Ag2HgGeTe2S2 (C2), Ni on Ge's site, in the growth that favours it most | r2SCAN+rVV10 with HSE06 band edges (remark: further charges may be stable) | formation energy with Fermi level at valence band top (charge 0): 1.18 eV | formation energy with Fermi level at valence band top (charge -1): 1.71 eV | formation energy with Fermi level at valence band top (charge -2): 2.56 eV | formation energy with Fermi level at valence band top (charge -3): 4.25 eV
orthorhombic Ba4B2ON4 (#64), vacancy on the O sublattice, Δμ at the growth limit of lowest defect ΔH_f | r2SCAN with HSE06 band edges (remark: further charges may be stable) | formation energy with Fermi level at valence band top (charge +2): -4.12 eV | formation energy with Fermi level at valence band top (charge +1): -2.28 eV | formation energy with Fermi level at valence band top (charge 0): 0.94 eV